Sc2S [P-3m1], +3.6% uniaxial strain along [1-100]
functional: HSE06
atomic volume: 21.0 Å^3/atom

CsBaSb (cesium barium antimonide) [No. 129]
functional: PBEsol
atomic volume: 50.3 Å^3/atom

intermetallic MgScTi [No. 156]
functional: HSE06
atomic volume: 21.4 Å^3/atom

YNi4Ge [Cmmm]
functional: MS1
atomic volume: 13.6 Å^3/atom

Zn2GeSiN4 [No. 82], -1% (001) biaxial strain
functional: PBEsol
atomic volume: 10.6 Å^3/atom

Ni4SeO3 [No. 121]
functional: PBEsol
atomic volume: 11.5 Å^3/atom

ZrRu3B (zirconium ruthenium boride) [No. 221]
functional: SevenNet-0 (machine-learned potential)
atomic volume: 14.2 Å^3/atom

intermetallic Mg2Zr2Zn [No. 139]
functional: LDA
atomic volume: 19.5 Å^3/atom